{"compound": "BaSrNb4O12", "space_group": "P2/m", "method": "SevenNet-0 (machine-learned potential)", "formation energy [eV/atom]": -2.8}
{"compound": "Pd3S", "space_group": "Cmcm", "method": "PET-OMAD-S (machine-learned potential)", "formation energy [eV/atom]": -0.3}
{"compound": "trigonal AlSiO3", "space_group": "P-31m, no. 162", "method": "PBEsol", "formation energy [eV/atom]": -2.8}
{"compound": "tetragonal CsKRb2Ca4As4", "space_group": "I4mm, no. 107", "method": "HSE06", "formation energy [eV/atom]": -0.9}
{"compound": "CsRb2In9", "space_group": "I-4m2", "method": "PBEsol", "formation energy [eV/atom]": -0.1}
{"compound": "orthorhombic Ir3B2", "space_group": "Fdd2, no. 43", "method": "r²SCAN+SOC", "formation energy [eV/atom]": -0.2}
{"compound": "trigonal ScInN2", "space_group": "P3m1, no. 156", "method": "HSE06", "formation energy [eV/atom]": -0.9}
{"compound": "orthorhombic BaCaCdAsBi", "space_group": "Cmc21, no. 36", "method": "r²SCAN", "formation energy [eV/atom]": -1.0}
{"compound": "orthorhombic Si2Se", "space_group": "Cmcm, no. 63", "method": "HSE06", "remark": "doubtful: it includes the strain energy of another functional's geometry", "formation energy [eV/atom]": -0.2}
{"compound": "Fe3Co2Ni7", "space_group": "C2", "method": "SevenNet-0 (machine-learned potential)", "formation energy [eV/atom]": 0.0}
{"compound": "monoclinic SnPtO4", "space_group": "C2/m, no. 12", "method": "SevenNet-l3i5+D3(BJ) (machine-learned potential)", "formation energy [eV/atom]": -1.0}
{"compound": "monoclinic ScHf2Zr3N6", "space_group": "C2/m, no. 12", "method": "HSE06", "remark": "doubtful: it includes the strain energy of another functional's geometry", "formation energy [eV/atom]": -1.9}